{"formula": "gas-phase reaction Al(CH3CH(CH2)CH3)2(Me-amd) → Al(CH3CH(CH2)CH3)(Me-amd)(CH3) + CH3CHCH2", "case": "Me-amd: N,N'-dimethylacetamidinate", "xc": "r2SCAN+rVV10//PBE0-D3(BJ)", "remark": "the same calculation in ωB97M-V missed its lab check on main-group barriers", "ΔH‡ at 298 K for one step [kJ/mol]": 199.5}
{"formula": "protonolysis reaction SiF4(g) + HCl(g) → SiClF3(g) + HF(g)", "xc": "CCSD(T)//ωB97X-D3(BJ)", "remark": "the same calculation in ωB97M-V missed its lab check on activation energies", "enthalpy of the singlet transition state relative to the separated reactants at 298 K [kJ/mol]": 172.3}
{"formula": "gas-phase reaction TaF4(OtBu) → TaF4(OH) + Me2C=CH2", "xc": "PBE0-D3(BJ)", "remark": "not checked against measurements", "enthalpy of activation, ΔH‡, at T = 298 K for one step [kJ/mol]": 147.4, "molar entropy of activation for one step at 298 K and 1 bar [J/(mol K)]": 16}
{"formula": "gas-phase reaction Cu(dmap)2 + HF → CuF(dmap) + Hdmap", "case": "dmap: 1-dimethylamino-2-propoxo", "xc": "ωB97M(2)//PBE0-D3(BJ)", "remark": "not checked against measurements; the saddle lies below the separated products; the reactants first form a complex; the barrier from the reactants' complex may be much higher", "apparent enthalpy barrier of the single step at 298 K, relative to infinitely separated reactants [kJ/mol]": -52.4}
{"formula": "vapor-phase conversion of Ir(CH2CHCH2)(CO)3 and AlH3 into IrH(CO)3 and AlH2(CH2CHCH2) by exchange of ligands", "xc": "PW6B95-D3(BJ)//ωB97X-D3(BJ)", "remark": "not checked against measurements", "enthalpy of the singlet transition state relative to the separated reactants at 298 K [kJ/mol]": -5.1}
{"formula": "the gas-phase ligand exchange CuCl + SiH2Cl2 → CuH + SiHCl3", "xc": "PW6B95-D3(BJ)//ωB97X-D3(BJ)", "remark": "not checked against measurements; the saddle lies below the separated products", "enthalpy of the singlet transition state relative to the separated reactants at 298 K [kJ/mol]": 23.3}
{"formula": "gas-phase reaction SiF3(OiPr) → SiHF3 + Me2CO", "xc": "PBE0-D3(BJ)", "remark": "not checked against measurements", "enthalpy of activation, ΔH‡, at T = 298 K for one step [kJ/mol]": 273.7, "molar entropy of activation for one step at 298 K and 1 bar [J/(mol K)]": -14}
{"formula": "protonolysis reaction WOCl4(g) + HCOOH(g) → WO(HCOO)Cl3(g) + HCl(g)", "xc": "CCSD(T)//ωB97X-D3(BJ)", "remark": "the same calculation in ωB97M-V missed its lab check on activation energies; its basis overbinds saddles with such heavy atoms, so the barrier is probably too low", "enthalpy of the singlet transition state relative to the separated reactants at 298 K [kJ/mol]": -12.6}